Calculated properties

DFT (PBEsol) predicts that BaCdFeH₆ [F4̄3m, cubic] (same cell size and shape as BaSrFeH₆) has a calculated E_g^dir of 1.359 eV.

GW (G0W0@PBE) gives yttrium tantalate [P4̄m2, tetragonal] a calculated bandgap energy of 3.78 eV. Experiment gives YTaO4 (phase not stated) an optical gap of 5.2 eV (luminescence excitation spectrum).